Simulation summary

DFT-r2SCAN predicts that a neutral Lu-site vacancy in LuNbN2 in P63/mmc (calculated in a cell of 32 atoms) has a calculated ε(lowest unoccupied) − ε(highest occupied) of 0.000 eV. DFT-HSE06 predicts that Co substituting for Pd in pyrite-type PdN2 in Pa-3 (1 in 16) has a calculated ε(lowest unoccupied) − ε(highest occupied) of 0.000 eV. DFT (LDA) predicts that a neutral P vacancy (site 6 of 7) in Ga4B3P7 in Cm (42-atom cell) (remark: doubtful: the moment doesn't fit the electron count, so bands are partly filled on this k-mesh) has a calculated ε(lowest unoccupied) − ε(highest occupied) of 0.000 eV. CAM-B3LYP predicts that a neutral F interstitial in MgZnO2 in P2/m (32-atom cell) has a calculated ε(lowest unoccupied) − ε(highest occupied) of 5.256 eV. SCAN+rVV10 predicts that a neutral As-site vacancy (site 2 of 4) in Ga2AlAs2Sb in Pm (calculated in a cell of 24 atoms) (remark: doubtful: the moment doesn't fit the electron count, so bands are partly filled on this k-mesh) has a calculated ε(lowest unoccupied) − ε(highest occupied) of 0.000 eV. DFT-HSE06 gives a neutral Nb-site vacancy (next to 2 As and 4 P) in ordered NbAs0.25P0.75 in Pc (calculated in a cell of 32 atoms) (remark: doubtful) a calculated ε(lowest unoccupied) − ε(highest occupied) of 0.000 eV. DFT-HSE06 predicts that a neutral Ba-site vacancy in Ba2GeTe2F2 in P-4m2 (calculated in a cell of 28 atoms) has a calculated ε(lowest unoccupied) − ε(highest occupied) of 0.197 eV. B1WC gives a neutral La-site vacancy in CsLaCdTe3 in Cmcm (calculated in a cell of 36 atoms) a calculated ε(lowest unoccupied) − ε(highest occupied) of 0.670 eV, a net magnetic moment of the simulation cell (spin only) of 1 Bohr magnetons and a maximum spin magnetic moment on a single atom of 0.151 Bohr magnetons. CAM-B3LYP predicts that Ti incorporated on the Ca sublattice (11-fold site) in Ca3SiO in Imma (substitution level 1/18) (remark: doubtful: the moment doesn't fit the electron count, so bands are partly filled on this k-mesh) has a calculated ε(lowest unoccupied) − ε(highest occupied) of 0.000 eV, a net magnetic moment of the simulation cell (spin only) of 1.5 Bohr magnetons and a maximum spin magnetic moment on a single atom of 1.255 Bohr magnetons. DFT-r2SCAN predicts that Bi incorporated on the Sn sublattice in CdIn2SnAs4 in I-42m (substitution level 1/4) has a calculated ε(lowest unoccupied) − ε(highest occupied) of 0.000 eV. DFT-HSE06 gives a neutral Cr self-interstitial in A-site-ordered spinel CuGaCr4S8 (calculated in a cell of 28 atoms) (remark: not the ground state; doubtful: the moment doesn't fit the electron count, so bands are partly filled on this k-mesh) a calculated ε(lowest unoccupied) − ε(highest occupied) of 0.000 eV, a net magnetic moment of the simulation cell (spin only) of 29.5 Bohr magnetons and a maximum spin magnetic moment on a single atom of 3.904 Bohr magnetons. DFT (LDA) gives ordered In0.4Ga0.6As0.8Sb0.2 in Cm (remark: doubtful: the k-points may have missed a band edge, or a crossing of bands) a calculated ε(lowest unoccupied) − ε(highest occupied) of 0.056 eV. r²SCAN+rVV10 gives Nb incorporated on the Ti sublattice in TiCoPtAl in R3m (substitution level 1/8) (remark: doubtful: the moment doesn't fit the electron count, so bands are partly filled on this k-mesh) a calculated ε(lowest unoccupied) − ε(highest occupied) of 0.000 eV. DFT-PBEsol gives Cr incorporated on the Mn sublattice in LiMnO4 in Cmcm (16.7% Cr-doped) a calculated ε(lowest unoccupied) − ε(highest occupied) of 0.000 eV. vdW-DF-C09 gives Ga7P6Sb in R3m a calculated ε(lowest unoccupied) − ε(highest occupied) of 0.029 eV. DD-r²SCANH gives Ag incorporated on the Mg sublattice in MgZnSiO4 in Pmc21 (substitution level 1/4) a calculated ε(lowest unoccupied) − ε(highest occupied) of 3.197 eV, a net magnetic moment of the simulation cell (spin only) of 1 Bohr magnetons and a maximum spin magnetic moment on a single atom of 0.515 Bohr magnetons.